Computed values

We ran r²SCAN+rVV10 on wurtzite Al0.75Sc0.25N with Hf on 12.5% of the cation sites and compensating vacancies on 4.17% of the cation sites (stress-free, one quasi-random Al28Sc12Hf6N48 cell) (remark: not checked against measurements) and found that its a is 3.331 angstrom and its lattice parameter c is 4.833 angstrom.
We ran DFT (PBEsol) on layered hexagonal (held flat) GaN with Zn on 4.17% of the cation sites and Hf on 4.17% of the cation sites (stress-free, one quasi-random Ga44Zn2Hf2N48 cell) (remark: not checked against measurements) and found that its a is 3.327 angstrom and its lattice parameter c is 4.722 angstrom.
When HfO2:(La,Nb) in the polar Pca2₁ phase, on 6.25% and 6.25% of cation sites respectively ((001) film, biaxial strain ε = +2%, one quasi-random cation arrangement in a Hf28La2Nb2O64 cell) is calculated with DFT (PBEsol) (remark: not checked against measurements), the a is 5.357 angstrom, the unit-cell dimension along the b axis is 5.158 angstrom and the lattice parameter c is 5.020 angstrom.
When an anatase TiO2 supercell of 8 formula units with 1 Ti replaced by Sc and 1 Li added interstitially (most stable of the configurations tested, unstressed, P1 space group, axes in the ideal anatase setting with a ≤ b) is calculated with r²SCAN+rVV10 (remark: not checked against measurements; functionals give different space groups), the lattice constant a is 3.820 angstrom, the length of lattice vector b is 3.851 angstrom, the c is 9.491 angstrom, the V per formula unit is 34.91 Å^3 and the largest deviation of α, β or γ from 90° is 0.1 degrees.
When AlN in the sodium chloride structure with Zn occupying 18.8% of the cation positions and 6.25% of the N positions left vacant to balance the charge (no applied stress, one SQS realization with cell contents Al39Zn9N45) is calculated with DFT-LDA (remark: not checked against measurements), the a is 4.071 angstrom.
We ran HSE06 hybrid DFT on wurtzite Al0.67Sc0.33N with carbon and oxygen impurities occupying 4.17% and 4.17% of the anion sublattice, respectively (no applied stress, one SQS realization with cell contents Al32Sc16C2N44O2) (remark: not checked against measurements) and found that its a is 3.277 angstrom and its lattice parameter c is 4.956 angstrom.
When wurtzite Al0.67Sc0.33N with Zn on 12.5% of the cation sites and compensating vacancies on 4.17% of the N sites (no applied stress, one SQS realization with cell contents Al26Sc16Zn6N46) is calculated with HSE06 hybrid DFT (remark: not checked against measurements), the a is 3.315 angstrom and the lattice parameter c is 4.950 angstrom.
We ran DFT (PBEsol) on planar-constrained hexagonal h-AlN with 8.33% of the cations replaced by Zn and 4.17% by Ta (no applied stress, one SQS realization with cell contents Al42Zn4Ta2N48) (remark: not checked against measurements) and found that its a is 3.324 angstrom and its lattice parameter c is 4.209 angstrom.